Within SCAN, a (11-20)-oriented surface of ordered Cs0.5K0.5Br (R-3m, No. 166) (7.5-Å-thick slab) is found to have a valence band maximum below the vacuum level of 5.51 eV.

Within r2SCAN, a (10-10)-oriented surface of LaNaTe2 (R-3m, No. 166) (5.3-Å-thick slab) is found to have a valence band maximum below the vacuum level of 4.70 eV.